First-principles data

## TbYZr<sub>2</sub>Ru<sub>4</sub>Cu<sub>4</sub> in P3m1, No. 156
PET-OMat-S (machine-learned potential) results
bulk modulus B<sub>0</sub>: 128 GPa

## InAl5 in C2/m, (010) surface, 18.2 Å film
PBE results
specific surface energy: 0.9 J/m2

## Sn<sub>2</sub>Si<sub>4</sub>C<sub>5</sub>Ge in Cm, No. 8
SevenNet-l3i5 (machine-learned potential) results
bulk modulus B<sub>0</sub>: 136 GPa

## Cu<sub>3</sub>Ga in P6<sub>3</sub>/mmc, No. 194, neutral hydrogen interstitial defect, gallium-rich, 24 atoms/cell
r2SCAN results
remark: doubtful: it includes the strain energy of another functional's geometry
formation energy: 0.8 eV

## germanium (Ge), neutral germanium vacancy, 32-site supercell, all Δμ = 0 relative to the elemental phases
SCAN results
remark: doubtful: it includes the strain energy of another functional's geometry
formation energy: 3.3 eV
lab value: Ge (Fd-3m): vacancy formation energy 192.9 kJ/mol

## PdAu<sub>2</sub>Cu<sub>5</sub> in P4/mmm, No. 123, magnesium on the gold site (next to 8 Cu and 4 Pd), substituted fraction x = 1/8
PBE results
substitution energy: -0.7 eV

## iridium dioxide (IrO<sub>2</sub>) in P4<sub>2</sub>/mnm, No. 136, (100) facet, slab thickness = 9.0 Å
PBEsol results
work function φ: 6.3 eV

## Mg<sub>4</sub>ZrN<sub>4</sub> in P-43m, No. 215, sodium on the magnesium site (site 2 of 2), substituted fraction x = 1/16
MACE-MPA-0 (machine-learned potential) results
substitution energy: 1.6 eV

## KEuAu<sub>2</sub>Al<sub>2</sub> in Cm, No. 8, (010) facet, slab thickness = 9.7 Å
PBE results
work function φ: 3.2 eV

## ilmenite-type LN
PBEsol+D3(BJ)-ATM results
arithmetic mean of the Voigt and Reuss shear moduli: 44.14 GPa
E<sub>VRH</sub>: 114.8 GPa
C<sub>11</sub>: 229.7 GPa
C<sub>12</sub>: 114.3 GPa
C<sub>13</sub>: 25.66 GPa
C<sub>33</sub>: 136.3 GPa
lab value: LiNbO3 (R3c): shear modulus 68 GPa, Young's modulus 170 GPa

## Ag3In in P-3m1
r2SCAN results
lattice parameter along the a axis: 3.027 Å
unit-cell parameter c: 9.513 Å

## ordered Mg<sub>0.5</sub>Zn<sub>0.5</sub>O in P3m1, No. 156
PBE results
atomic volume: 12 Å³/atom